Simulation summary

crystal & space group & case & method & result \\
\hline
Mo$_{2}$WTi$_{2}$Ta & P4/mmm, No. 123 & - & LDA & DOS near E$_{F}$ (about ±0.4 eV) 1.309 states/eV per atom \\
Rb3K3Pd3SiC5 & P31m & middle pair & PBEsol & theoretical maximum bandgap in the neighbourhood of the Fermi energy 0.627 eV; theoretical HOMO-LUMO energy gap ΔE$_{HL}$ 0.627 eV \\